Calculated properties

Task: estimate the r2SCAN on PBEsol geometries result for S randomly substituted for Mo in molybdenum [Im-3m] (concentration of 12.0 per 100 host sites).
Answer: rough share of the projected density of states at the Fermi level (on Mo) 98 % and rough share of the projected density of states at the Fermi level (on S) 2 %

Q: What does r2SCAN on PBEsol geometries give for Re randomly substituted for Al in aluminum [Fm-3m] (concentration of 2.9 per 100 host sites)?
A: The rough share of the projected density of states at the Fermi level (on Al) is 78 % and the rough share of the projected density of states at the Fermi level (on Re) is 22 %.